First-principles data

r2SCAN predicts that an O atom (bonded to 2 Ga and 1 Zn at 1.84 to 1.97 Å) in amorphous InGaZnO4 of low density (5.24 g/cm³) (defect-free, quenched sample 2) (remark: such values missed their lab check; a learned potential made the glass) has a NQCC C_Q for ¹⁷O of 4.46 MHz and a η_Q of 0.42.